Simulation summary

Q: What does PBEsol with a finer k-mesh on r2SCAN+rVV10 geometries give for a short-circuited TiN(111)/Hf0.5Zr0.5O2(001)/TiN(111) capacitor with a polar Pca2_1 film and Ti-terminated electrodes (8 cation planes thick, ordered alloy, rock-salt TiN strained to fit the film, abrupt single-domain model, polarization counted from cubic fluorite, with 1/2 O removed and 1/2 F added for each outermost cation at its top interface, at the bottom electrode) (remark: the same calculation in r2SCAN+rVV10 missed its lab check; includes any change in the interface's bonding)?
A: The n-type Schottky barrier for P away from the electrode relative to P toward it is 0.42 eV.